First-principles data

Calculations on sulvanite VCu3S4 with MVS yield a hole conductivity effective mass (directional harmonic mean) of 0.754 m_e. Calculations on triclinic gold gallium chloride (AuGaCl4) in P-1, triclinic (in the unit cell of HgGaCl4) with rev-vdW-DF2 yield an average distance from each atom to its closest neighbor of 2.223 Å and an average of the 2 shortest interatomic distances from the Au site of 2.345 Å. Calculations on PbB2SnO6 in R-3 with TASK yield a hole conductivity effective mass (directional harmonic mean) of 1.994 m_e. Calculations on orthorhombic B4N3P in Amm2, orthorhombic with DFT (PBEsol) yield a polycrystalline transverse sound velocity of 8.764 km/s and a Debye temperature ΘD from the average sound velocity of 1479 K. Calculations on tetragonal La3O4At in P4/mmm, tetragonal with DFT (r2SCAN) yield a formation energy from the elements of -3.52 eV per atom. With hybrid DFT (HSE06), we obtain for CuAlOSe in P4/nmm (at 0.5 GPa) a near-Fermi-level density of states (DOS, window half-width ≈ 0.2 eV) of 0.107 states/eV per atom. Calculations on trigonal Mo2NbS3Se3 in P3m1, trigonal (uniaxially strained by +1% along [1-100]) with GFN1-xTB (tight binding) (remark: doubtful: it relaxed to a cell whose proportions differ from the given one's by over 8%) yield a volume of 18.0 Å^3/atom. Calculations on rhombohedral Fe4CoGa2 intermetallic in R-3m, rhombohedral with MACE-MPA-0 (machine-learned potential) yield a formation energy from the elements of -0.14 eV per atom.